Simulation summary

Crystal & Space group & Case & Functional & Remark & Result \\
\hline
Au$_3$Ni$_4$ & C2/m, monoclinic & antiferromagnetic order between adjacent (010) planes & AM05 & - & density of states within about 0.4 eV of the Fermi level 1.987 states/eV per atom; largest spin moment on one atom 0.005 μB \\
Cr$_6$FeCoB$_4$ & Amm2, orthorhombic & (001) in-plane biaxial strain of +1.6%, no out-of-plane cell relaxation & DFT (PBEsol) & - & density of states within about 0.4 eV of the Fermi level 0.793 states/eV per atom; energy relative to the unstrained cell 10.13 meV/atom; mean in-plane stress, positive in tension 11.16 GPa \\
LuPdAl & Pnma & -1.5% uniaxial strain along [001] & HISS & - & density of states within about 0.4 eV of the Fermi level 0.321 states/eV per atom; energy relative to the unstrained cell 0.979 meV/atom; uniaxial stress, positive in tension -1.233 GPa \\
Ba$_2$CoPO$_6$ & Fm$\bar{3}$m, cubic & ferromagnetically ordered & DFT-LDA & - & density of states within about 0.4 eV of the Fermi level 0.435 states/eV per atom; spin polarisation near the Fermi level -79.62 %; largest spin moment on one atom 2.718 μB \\
NiPtAl$_{12}$ & P$\bar{1}$, triclinic & - & r2SCAN meta-GGA & - & density of states within about 0.4 eV of the Fermi level 0.340 states/eV per atom \\
VMo$_3$B$_4$ & Cmc2$_1$, orthorhombic & Cmc21-ordered, unlike-pair fraction 50% & DFT (PBEsol) & - & density of states within about 0.4 eV of the Fermi level 0.521 states/eV per atom; shear modulus (Hill average) 181.4 GPa; Young's modulus (Hill average) 457.4 GPa; highest zone-centre vibration of the computed cell 735.6 cm⁻¹; energy relative to the Pm order 3.788 meV/atom; Poisson's ratio (Hill average) 0.260 \\
USn$_3$ & P4/mmm, tetragonal & +4.5% (110) biaxial strain & r2SCAN meta-GGA & - & density of states within about 0.4 eV of the Fermi level 0.687 states/eV per atom; largest spin moment on one atom 2.512 μB \\
V$_6$Cr$_5$In & Immm, orthorhombic & lattice fixed to that of V$_6$Cr$_5$Al & DFT (PBEsol) & doubtful: the average over energy may be far from the value at the Fermi level itself, and can even change the other way & density of states within about 0.4 eV of the Fermi level 0.852 states/eV per atom \\